DFT results

r2SCAN+rVV10 run on Ba6P3Br2Cl in P-3m1, trigonal finished: volume = 36.1 Å³ per atom
r2SCAN run on HfTiC in C2/m, monoclinic finished: mean Bader charge (Hf) = 1.04 e, mean Bader charge (Ti) = 1.25 e, mean Bader charge (C) = -2.29 e
r2SCAN+rVV10 run on Cu2SiTe4 in I-42m, tetragonal finished: field gradient Vzz (Te) = 33.0 ×10²¹ V/m², field gradient's asymmetry (Te) = 0.05
r2SCAN run on Ca4ScHf3As8 in R-3m, rhombohedral finished: field gradient Vzz (Sc) = -0.68 ×10²¹ V/m², field gradient's asymmetry (Sc) = 0.00, quadrupole coupling size (Sc) = 3.61 MHz, highest NQR line (Sc) = 0.773 MHz, field gradient Vzz (Hf) = 3.92 ×10²¹ V/m², field gradient's asymmetry (Hf) = 0.92